First-principles data

## otherwise H-covered Si(110), band of the Si-H stretch of SiH bonded to three Si (2 modes per cell) at the reacting site before the step Br* + H* → HBr(g) (at two bonded surface atoms (Ge-Br and Ge-H)), 1.3 nm² cell
DFT-PBEsol results
intensity-weighted harmonic frequency ΣI_iω_i/ΣI_i: 2107 cm⁻¹

## a-InGaZnO4 (6.9 OH/nm²), band of the symmetric C-H stretch of CH3 bonded to Si (the higher in wavenumber of 2 such; one mode per cell) at the reacting site after the step O-H* + O-SiMe2(NMe2)* → (O)2SiMe2* + HNMe2 (earlier: SiMe2(NMe2)2 binds at O-H and loses NMe2 as HNMe2), 1.2 nm² supercell
DFT-PBEsol results
remark: such values missed their lab check in r2SCAN+rVV10; one small patch, and a learned potential made the glass; the product may have lower forms
band position (harmonic approximation): 2953 cm⁻¹

## hydroxylated (101) face of α-cristobalite SiO2 with 4.9 OH nm⁻² present as single silanols, band of the Si-O stretch of OH bonded to Hf and Si (mixed with the torsion of OH bonded to Si; 2 modes per cell) at the reacting site after the step O-HfCl3* + H2O → O-HfCl2(OH)* + HCl (earlier: HfCl4 binds at O-H and loses Cl as HCl), 1.6 nm² supercell
rev-vdW-DF2 results
remark: such values missed their lab check in r2SCAN+rVV10; the product may have lower forms
intensity-weighted harmonic frequency ΣI_iω_i/ΣI_i: 798 cm⁻¹

## β-Si3N4(0001) with 6.0 NH2 and 6.0 NH per nm², band of the Si-N stretch of NH2 bonded to Si (one mode per cell) at the reacting site after the step N-Hf(NH2)(NMe2)2* + NH3 → N-Hf(NH2)2(NMe2)* + HNMe2 (earlier: Hf(NMe2)4 binds at N-H and loses NMe2 as HNMe2, then NH3 replaces the grafted group's NMe2 with NH2, releasing HNMe2), 1.5 nm² cell
r2SCAN+rVV10 results
remark: such values missed their lab check in r2SCAN+rVV10; the product may have lower forms
band position (harmonic approximation): 869 cm⁻¹
harmonic frequency with H replaced by D: 832 cm⁻¹

## gallium nitride, N–B defect pair (N_i–B_Ga), charge +2, Cs symmetry, local vibrational mode: the 3rd highest of 11
RPBE at r2SCAN's lattice results
harmonic wavenumber ν̃: 967 cm⁻¹

## clean (111) surface of iridium, band of the C-C stretch of CH bonded to two C and Ir (mixed with the bend of CH bonded to two C and Ir; skeletal bend at Ir bonded to two C and 9 Ir; the lower in wavenumber of 2 such; one mode per cell) at the reacting site before the step C5H5* + H* → CpH (earlier: CpH dissociates at a bond to H), 1.0 nm² supercell
r2SCAN+rVV10 results
remark: such values missed their lab check in r2SCAN+rVV10
band position (harmonic approximation): 984 cm⁻¹
harmonic frequency with H replaced by D: 947 cm⁻¹

## o-hafnium oxide (Pca2_1), O–O defect pair (O_i–O_i), charge -4, at a 3-fold site of O, C1 symmetry, local vibrational mode: the only one found about its light atoms
DFT (r2SCAN) results
remark: its lab check passed, but had no case like this; may lie within the host's longitudinal optical band
harmonic wavenumber ν̃: 823 cm⁻¹
harmonic vibrational wavenumber after ¹⁶O → ¹⁸O substitution of both defect O atoms: 816 cm⁻¹

## clean (0001) surface of ruthenium, loss peak (mostly the scissor of NH2 bonded to two Ru) in the infrared difference spectrum (after less before, reacting groups only, field normal to the surface, 20 cm-1 line width) of the step NH2* → NH* + H* (earlier: NH2 is adsorbed alone), 1.0 nm² supercell
r2SCAN+rVV10 results
remark: such values missed their lab check in r2SCAN+rVV10; the product may have lower forms
band position (harmonic approximation): 1548 cm⁻¹

## wurtzite ZnO (P63mc), Ag on Zn's site next to Si on Zn's site, charge +1, C1 symmetry, local vibrational mode: the 3rd highest of 5
DFT (r2SCAN) results
remark: its lab check passed, but had no case like this
harmonic wavenumber ν̃: 818 cm⁻¹
harmonic vibrational frequency with silicon-30 substituted for the defect's silicon-28 atom: 807 cm⁻¹
harmonic vibrational frequency with ¹⁸O substituted for ¹⁶O at an O site 1.67 Å from the defect Si atom: 809 cm⁻¹

## bare Mo(110), band of the wag of NH2 bonded to two Mo (one mode per cell) at the reacting site before the step NH2* → NH* + H* (earlier: NH2 is adsorbed alone), 1.1 nm² cell
rev-vdW-DF2 results
remark: such values missed their lab check in r2SCAN+rVV10
band position (harmonic approximation): 682 cm⁻¹